DFT results

Formula & Symmetry & Case & Method & Remark & Result \\
\hline
single Ir atom on freestanding graphene with a divacancy reconstructed into three pentagons and three heptagons & - & - & HSE06+rVV10 on r2SCAN+rVV10 geometries & not checked against measurements & barrier to pass through the sheet from where it lands 2.10 eV \\
freestanding HfO$_2$ membrane with (001) faces and 5 cation layers, derived from the centrosymmetric Pbcn polymorph & - & indexed on a 4.9 × 5.7 × 5.2 Å cell, bare & r2SCAN+rVV10 & not checked against measurements; the k-mesh can miss a band edge & ionisation energy (mean of both faces) 6.82 eV; electron affinity (mean of both faces) 2.75 eV; calculated band gap (counting any surface states) 4.07 eV \\
WC & P-6m2 & free-standing 0.87 nm diameter [0001] nanowire, 16 atoms per repeat, as W8C8, 300 K, current along the wire, by projection on atomic spheres & r2SCAN & magnetic here, unlike the bulk, perhaps spuriously & share of the ballistic conductance (on the undercoordinated atoms) 77.0 % \\
dissociative electron ionisation of an isolated InH$_2$(NiPr$_2$) molecule into InH$_2$⁺, neutral NiPr$_2$ and 2 outgoing electrons & - & - & PBE0-D3(BJ)//ωB97X-D3(BJ) & not checked against measurements & thermochemical threshold energy at 0 K 9.23 eV \\
a free-standing (001) film of 8 cation layers cut from polar orthorhombic (Pca21) Hf0.5Zr0.5O2 & - & polar axis c, Hf and Zr in alternate planes, with 2 × (O replaced by 2 F) on each face per 26 Å² cell, faces named by its polarization as cut & one-shot HSE06 on r2SCAN+rVV10 orbitals and geometries & not checked against measurements; the film left that phase as it relaxed, and what it became depends on the search; the k-mesh can miss a band edge & ionisation energy (polarization's positive face) 8.54 eV; ionisation energy (polarization's negative face) 8.54 eV; electron affinity (polarization's positive face) 2.99 eV; electron affinity (polarization's negative face) 3.00 eV; calculated band gap (counting any surface states) 5.55 eV \\
reaction TaCp(CO)4* → Ta(cyclo[CCHCHCHCH])(CO)4* + H* on Al-terminated Al3Ta(110) & - & - & optB88-vdW//rev-vdW-DF2 & this method puts whole depositions too far uphill & reaction energy (each species adsorbed separately) -0.28 eV \\
the reaction Ni(CH2CHCH2)Cp(g) + Si2H6(g) → NiSi2(s) + 4 C2H2(g) + 4 H2(g) & - & - & rev-vdW-DF2 & this method missed its lab check, putting depositions too far uphill & electronic reaction energy 6.66 eV; reaction free energy with each gas at 1 bar (200 °C) 2.17 eV; reaction free energy with each gas at 1 bar (300 °C) 1.36 eV; reaction free energy with each gas at 1 bar (400 °C) 0.54 eV \\
bare Mo(110) slab & - & isopropanol adsorbed, 1.12 nm² cell & rev-vdW-DF2//r2SCAN+rVV10 & this method missed its lab check on desorption & molecular adsorption energy (negative if bound) -1.03 eV \\
hexagonal cadmium sulphide & - & substitutional C on the S site & r2SCAN+rVV10 & - & Bader charge of the C atom (defect charge +3) -0.95 e; Bader charge of the C atom (defect charge 0) -0.91 e; Bader charge of the C atom (defect charge -1) -1.08 e; Bader charge of the C atom (defect charge -2) -1.22 e \\
IGZO (InGaZnO$_4$) & P2/m, #10 & Zn-on-Ga antisite defect paired with substitutional Si on the Ga site, with its cations ordered, in its lowest form at each charge & HSE06 & the supercell may bias an open shell's anisotropy; not checked against measurements & slope of the formation energy with tensile biaxial strain in the (001) plane (charge +1, Fermi level at the valence band top) 116 meV/%; slope of the formation energy with tensile strain under uniaxial stress along [100] (charge +1, Fermi level at the valence band top) 43 meV/% \\
monoclinic zirconium dioxide & P2$_1$/c, #14 & substitutional Ru on the Zr site, charge -2, atom: O with 3 Zr at 2.12 to 2.24 Å and 1 Ru at 2.34 Å, 2.3 Å from the defect & PBEsol ΔSCF on r2SCAN geometries & such values missed their lab check & core-level O 1s binding-energy shift (relative to the same site in the perfect crystal) -0.73 eV; core-level O 1s binding-energy shift (relative to the mean over O's sites in the perfect crystal) -0.50 eV \\
amorphous InGaZnO_x (In/Ga/Zn molar ratio 4/2/3) & - & In atom (with a share of the trapped electrons; neighbours O at 2.18, 2.21 and 2.21 Å; nearest metal Zn at 2.65 Å; 3.98 Å from the defect) at an O vacancy holding one H (charge -1; as H on metal; the missing O was bonded to 2 In and 2 Zn; nearest metals Zn at 1.8 Å, Zn at 1.9 Å, In at 2.1 Å, In at 2.5 Å and Zn at 3.6 Å) & r2SCAN ΔSCF & not checked against measurements; a learned potential made the glass; it may ionize in a larger cell; metals trap two of the electrons, and in HSE06 such forms are almost never as stable as charge +1; without the cell's charged background, about 0.2 eV higher per unit of positive charge & core-level In 3d binding-energy shift (relative to its element's mean in the defect-free film) -0.33 eV \\
amorphous InGaZnO_x (In/Ga/Zn molar ratio 1/4/1) & - & In atom (with a share of the trapped electrons; neighbours O at 2.11, 2.22, 2.22, 2.37 and 2.39 Å; nearest metal Ga at 2.77 Å; 1.86 Å from the defect) at an O vacancy holding one H (charge -1; as H on metal; the missing O was bonded to 1 In and 2 Ga; nearest metals Ga at 1.4 Å, In at 1.9 Å, Ga at 2.1 Å, In at 3.4 Å and Ga at 3.5 Å) & LAK on r2SCAN geometries & such values missed their lab check, which had only other elements; a learned potential made the glass; metals trap two of the electrons, and in HSE06 such forms are almost never as stable as charge +1 & quadrupole coupling C_Q of ¹¹⁵In -275 MHz; field-gradient asymmetry η 0.70 \\
Si$_2$H$_6$(ads) on a-SiO$_2$, Si-CH$_3$ site density 4.1 /nm² & - & coverage 0.69 per nm², intact & r2SCAN+rVV10 & one small patch, and a learned potential made the glass & vacuum level shift on adsorption 0.10 eV \\
β-gallium(III) oxide & C2/m, #12 & substitutional Ag on the Ga site, on the Ga site with 6 O neighbours at a mean 2.00 Å, net spin 2 μB at charge 0 and 1 μB at charge -1 & HISS & such values missed their lab check & vertical emission energy if radiative (electron capture at charge 0) 1.59 eV; vertical photoionization energy (electron release from charge -1) 3.81 eV \\
hcp cobalt & - & diffusion of Co-site Mn via Co vacancies, path: the lowest for long-range travel & RPBE & a rival form or path lies close; this method missed its lab check & migration barrier at a hydrostatic volume change of -1.5% 0.901 eV; migration barrier at a hydrostatic volume change of +1.5% 0.773 eV; migration barrier at -2% biaxial strain in the (001) plane 0.881 eV; migration barrier at +2% biaxial strain in the (001) plane 0.790 eV; migration barrier at -1% strain under uniaxial stress along [100] in the most favourable orientation 0.794 eV; migration barrier at +1% strain under uniaxial stress along [100] in the most favourable orientation 0.801 eV \\
Al in place of one N atom 2.4 Å below the N-terminated ε-TaN(10-11) surface & - & - & rev-vdW-DF2 & this method missed its lab check on pure metals; metastable, as a structure with a displaced host atom lies lower & substitution energy (Al taken from solid Al, N returned to gaseous NH3 minus 3/2 H2) 6.71 eV; segregation energy (from the like site 4.8 Å deep, negative if this site is favored) -1.41 eV \\
bare RuAl(110) & - & C atom (in C2CoNO3; bonded to O and Co) of reacted Co(CO)3(NO) (split into C2CoNO3 (on Al and Ru) and CO (on Ru)), coverage 1.00 per nm² & r2SCAN+rVV10 & other products may be lower & bond length C-O 1.14 Å; bond length C-Co 1.76 Å; height above the adsorbate-free surface's top heavy atom 3.4 Å \\
aluminum nitride (AlN) & - & substitutional Pd on the Al site, in its lowest form at each charge & HSE06 & not checked against measurements & transition level above valence band (+1/0) 1.15 eV; pressure coefficient of the transition level's height above the valence band (+1/0) 11 meV/GPa; pressure coefficient of the transition level's depth below the conduction band (+1/0) 32 meV/GPa \\
h-boron nitride & P6$_3$/mmc, #194 & substitutional C on the B site & r2SCAN+rVV10 with HSE06 band edges & this method missed its lab check on levels & zero phonon line (hole capture at charge 0) 3.47 eV; relaxation energy (hole capture at charge 0) 0.34 eV; mean phonon energy (hole capture at charge 0) 169 meV; lower bound on the Huang Rhys factor (hole capture at charge 0) 2.0; classical barrier to nonradiative capture (hole capture at charge 0) 7.08 eV; emission width at 300 K (hole capture at charge 0) 0.57 eV \\
zinc telluride (ZnTe) & - & substitutional Cl on the Te site & HSE06 & spin-orbit coupling matters here, and is left out; this method missed its lab check & transition level above valence band (+1/-1) 1.78 eV; transition level below conduction band (+1/-1) 0.55 eV \\
reaction [Zn(C$_2$O$_4$)(H$_2$O)$_4$](aq) ⇌ [Zn(C$_2$O$_4$)(OH)(H$_2$O)$_2$]⁻(aq) + H$_2$O + H⁺(aq) & - & ligand, in any protonation state: oxalate & ωB97M-V/SMD//B3LYP-D4 with 12 explicit outer waters plus a DLPNO-CCSD(T) correction found without them & the same calculation in ωB97M-V/SMD missed its lab check; the method's mean absolute error on like measurements is 1.9 log units & pKa at 25 °C 8.9 \\
alpha-germanium selenide & - & substitutional Zr on the Ge site, in the growth that favours it most, with chemical potentials relative to the elements of -3.82 eV for Zr and 0 eV for Ge & r2SCAN+rVV10 with HSE06 band edges & not checked against measurements & formation energy with Fermi level at valence band top (charge +2) 1.03 eV; formation energy with Fermi level at valence band top (charge +1) 1.62 eV; formation energy with Fermi level in mid gap 2.30 eV \\
(0001)-oriented β-Si$_3$N$_4$ with 6.0 NH$_2$ and 6.0 NH surface species per nm² & - & band of the antisymmetric N-H stretch of hydrogen-bonded NH2 bonded to Si (one mode per cell) at the reacting site after the step N-H* + Hf(NEtMe)4 → N-Hf(NEtMe)3* + HNEtMe, 1.5 nm² cell & rev-vdW-DF2 & not checked against measurements; the product may have lower forms & infrared intensity (per cell, field normal to the surface) 16 km/mol \\